## HfAlS (space group P4/nmm)
GGA-PBEsol results
c-axis resistivity–mean free path product: 69.28 10⁻¹⁶ Ω m²